Crystal; System; Method; Remark; Log10 of the prefactor of the reaction from the adsorbed state in s⁻¹ (250 °C); Log10 of the rate constant of the reaction from the adsorbed state in s⁻¹ (250 °C)
amorphous SiO2 with 4.1 OH per nm²; "reaction O-[C8H11O2Si]* + HfCl4 → O-HfCl3* + [C8H11O2Si]Cl at a full inhibitor layer of trimethoxy(phenyl)silane (bound by SiPh(OMe)3 + H* → SiC8H11O2* + CH4O; 2.1 per nm²), 1.45 nm² cell, gas at 10 Pa"; transition-state theory on r2SCAN+rVV10; "not checked against measurements; one patch of a glass that a learned potential made; the slab has a lower form; with estimated vibrations"; 13.1; -11.7